1. Ca2Ni3Ga intermetallic (R-3m): DFT-r2SCAN calculated density 5.614 g/cc, mean nearest-neighbor separation 2.660 angstrom, length of lattice vector a 5.260 angstrom, cell length c 12.07 angstrom, average distance from the Ni site to its 12 nearest neighbors 2.797 angstrom
2. IrSeBr (Pmmn): r2SCAN+D3(BJ) calculated density 8.356 g/cc, mean nearest-neighbor separation 2.479 angstrom, length of lattice vector a 3.701 angstrom, cell length b 4.877 angstrom, cell length c 7.731 angstrom, average distance from the Se site to its 4 nearest neighbors 2.472 angstrom
3. Fe3TlCd2 intermetallic (P4/mmm): DFT-PBEsol calculated density 10.35 g/cc, mean nearest-neighbor separation 2.803 angstrom, length of lattice vector a 2.848 angstrom, average distance from the Tl site to its 12 nearest neighbors 2.856 angstrom
4. Ga3AlN2As2 (P3m1): DFT-r2SCAN calculated density 5.258 g/cc, mean nearest-neighbor separation 2.111 angstrom, length of lattice vector a 3.579 angstrom, cell length c 11.79 angstrom
5. InFeIr2 intermetallic (P4/mmm), P4/mmm order with 33% unlike pairs: DFT-PBEsol calculated density 15.71 g/cc, mean nearest-neighbor separation 2.633 angstrom
6. AuCu (Pm-3m), -2.4% biaxial strain in the (001) plane: DFT-r2SCAN calculated density 14.82 g/cc, mean nearest-neighbor separation 2.670 angstrom, shortest Au nearest-neighbour distance 2.670 angstrom, distance from gold to the furthest atom in its first coordination sphere 2.670 angstrom, out-of-plane strain ε⊥ for the (001) orientation 5.523 % [measured: unstrained AuCu (tetra-auricupride, P4/mmm): density = 15.03 g/cm³]
7. C4H6Se2 (Fdd2): r2SCAN+D3(BJ) calculated density 2.171 g/cc, mean nearest-neighbor separation 1.236 angstrom, length of lattice vector a 6.976 angstrom, cell length b 35.12 angstrom, cell length c 5.297 angstrom, mean distance between the Se site and its first-shell neighbors 1.470 angstrom
8. CaGe2P2 (R-3m): rev-vdW-DF2 calculated density 3.946 g/cc, mean nearest-neighbor separation 2.590 angstrom, length of lattice vector a 3.832 angstrom, cell length c 24.54 angstrom, average distance from the Ca site to its 6 nearest neighbors 2.894 angstrom
9. magnesium copper lead phosphide (Mg3Cu2Pb2P4) (P-3m1): DFT-r2SCAN calculated density 5.594 g/cc, mean nearest-neighbor separation 2.565 angstrom, length of lattice vector a 3.911 angstrom, cell length c 16.54 angstrom, average distance from the Pb site to its 7 nearest neighbors 3.371 angstrom
10. NbOF2 (P4/mmm): DFT-r2SCAN calculated density 3.808 g/cc, mean nearest-neighbor separation 1.982 angstrom, length of lattice vector a 4.083 angstrom, cell length c 3.843 angstrom, average distance from the Nb site to its 6 nearest neighbors 2.002 angstrom
11. lanthanum palladium platinum germanide (LaPdPtGe2) (I-4m2): DFT-r2SCAN calculated density 9.948 g/cc, mean nearest-neighbor separation 2.695 angstrom, length of lattice vector a 4.398 angstrom, cell length c 10.11 angstrom, average distance from the La site to its 16 nearest neighbors 3.355 angstrom
12. cobalt gold indium antimonide (CoAuInSb) (P-1): DFT-r2SCAN calculated density 10.39 g/cc, mean nearest-neighbor separation 2.607 angstrom, length of lattice vector a 6.661 angstrom, cell length b 6.670 angstrom, cell length c 8.338 angstrom
13. strontium calcium niobium oxide (SrCaNb2O6) (Pmn21): DFT-r2SCAN calculated density 5.353 g/cc, mean nearest-neighbor separation 2.123 angstrom, length of lattice vector a 7.978 angstrom, cell length b 5.670 angstrom, cell length c 5.616 angstrom, average distance from the Nb site to its 6 nearest neighbors 2.032 angstrom
14. GeO (P63mc): r2SCAN+rVV10 calculated density 4.716 g/cc, mean nearest-neighbor separation 1.933 angstrom, length of lattice vector a 3.641 angstrom, cell length c 10.87 angstrom, average distance from the Ge site to its 4 nearest neighbors 2.111 angstrom
15. lanthanum zirconium niobium oxide (LaZrNbO6) (P-31c): DFT-HSE06 calculated density 5.399 g/cc, mean nearest-neighbor separation 2.047 angstrom, length of lattice vector a 5.398 angstrom, cell length c 10.21 angstrom, average distance from the Zr site to its 6 nearest neighbors 2.086 angstrom
16. Pd2Ge3 (P63/mmc): DFT-PBEsol calculated density 8.257 g/cc, mean nearest-neighbor separation 2.541 angstrom, length of lattice vector a 4.003 angstrom, average distance from the Pd site to its 8 nearest neighbors 2.600 angstrom
17. zirconium germanide (ZrGe2) (P6222): DFT-r2SCAN calculated density 7.240 g/cc, mean nearest-neighbor separation 2.782 angstrom, length of lattice vector a 5.152 angstrom, cell length c 7.080 angstrom, average distance from the Zr site to its 10 nearest neighbors 2.903 angstrom
18. Ag2CdSiSTe3 (P1), P1 order with 50% unlike pairs: DFT-HSE06 calculated density 5.484 g/cc, mean nearest-neighbor separation 2.465 angstrom, length of lattice vector a 7.499 angstrom, cell length b 7.522 angstrom, cell length c 8.707 angstrom
19. CaF2-type NiSi2, +0.75% biaxial strain in the (001) plane: DFT-r2SCAN calculated density 4.874 g/cc, mean nearest-neighbor separation 2.334 angstrom, shortest Ni nearest-neighbour distance 2.334 angstrom, distance from nickel to the furthest atom in its first coordination sphere 2.334 angstrom, out-of-plane strain ε⊥ for the (001) orientation -1.152 % [measured: unstrained NiSi2 (cubic, Fm-3m): density = 4.83 g/cm³ (298 K)]
20. Fe3Al4 intermetallic (C2/m): DFT-r2SCAN calculated density 4.711 g/cc, mean nearest-neighbor separation 2.462 angstrom, length of lattice vector a 8.754 angstrom, cell length b 4.046 angstrom, cell length c 5.848 angstrom, angle β between the conventional lattice vectors a and c 110.3 °
21. magnesium titanium gallium oxide (Mg2Ti3GaO8) (R-3m): DFT-r2SCAN calculated density 4.262 g/cc, mean nearest-neighbor separation 1.986 angstrom, length of lattice vector a 5.925 angstrom, cell length c 14.99 angstrom, average distance from the Ti site to its 6 nearest neighbors 2.056 angstrom
22. SmSb2O4Cl (P4/mmm): DFT-PBEsol calculated density 6.570 g/cc, mean nearest-neighbor separation 2.325 angstrom, length of lattice vector a 3.782 angstrom, cell length c 8.716 angstrom, average distance from the Sb site to its 4 nearest neighbors 2.159 angstrom
23. titanium ruthenium nickel boride (Ti2Ru4Ni2B) (I4/mmm): DFT-PBEsol calculated density 9.359 g/cc, mean nearest-neighbor separation 2.133 angstrom, length of lattice vector a 5.534 angstrom, cell length c 7.280 angstrom, mean distance between the Ru site and its first-shell neighbors 2.028 angstrom
24. VPdAu6 intermetallic (C2/m): DFT-r2SCAN calculated density 16.40 g/cc, mean nearest-neighbor separation 2.854 angstrom, length of lattice vector a 8.990 angstrom, cell length b 4.109 angstrom, cell length c 8.259 angstrom, angle β between the conventional lattice vectors a and c 117.2 °
25. TaNb6VC4 (P3m1): DFT-r2SCAN calculated density 8.465 g/cc, mean nearest-neighbor separation 2.171 angstrom, length of lattice vector a 3.106 angstrom, cell length c 19.67 angstrom, average distance from the V site to its 3 nearest neighbors 2.082 angstrom
26. Cu4In3Sn3Sb2 (R3m): DFT-r2SCAN calculated density 7.561 g/cc, mean nearest-neighbor separation 2.740 angstrom, length of lattice vector a 4.542 angstrom, cell length c 44.18 angstrom, average distance from the Cu site to its 8 nearest neighbors 2.776 angstrom
27. BiCoO3 (R3m): DFT-r2SCAN calculated density 8.873 g/cc, mean nearest-neighbor separation 1.978 angstrom, length of lattice vector a 5.458 angstrom, cell length c 6.876 angstrom, average distance from the Co site to its 6 nearest neighbors 1.956 angstrom
28. NbSn2Se2Te4 (P3m1): r2SCAN+rVV10 calculated density 6.544 g/cc, mean nearest-neighbor separation 2.896 angstrom, length of lattice vector a 3.640 angstrom, cell length c 22.09 angstrom, average distance from the Sn site to its 6 nearest neighbors 3.025 angstrom
29. AuPO2 (Pm): r2SCAN+D3(BJ) calculated density 7.263 g/cc, mean nearest-neighbor separation 1.694 angstrom, length of lattice vector a 4.208 angstrom, cell length b 2.744 angstrom, cell length c 5.251 angstrom, angle β between the conventional lattice vectors a and c 101.4 °
30. zirconium iron nickel antimonide (Zr4FeNiSb2) (Pm): DFT-r2SCAN calculated density 7.542 g/cc, mean nearest-neighbor separation 2.613 angstrom, length of lattice vector a 5.659 angstrom, cell length b 3.791 angstrom, cell length c 7.814 angstrom, angle β between the conventional lattice vectors a and c 108.3 °
31. CaAg2Se4 (I41/a): DFT-r2SCAN calculated density 5.499 g/cc, mean nearest-neighbor separation 2.580 angstrom, length of lattice vector a 7.485 angstrom, average distance from the Se site to its 2 nearest neighbors 2.517 angstrom
32. IrCuMgGa intermetallic (I-4m2): DFT-r2SCAN calculated density 10.36 g/cc, mean nearest-neighbor separation 2.658 angstrom, length of lattice vector a 4.007 angstrom, cell length c 6.984 angstrom, average distance from the Mg site to its 12 nearest neighbors 2.716 angstrom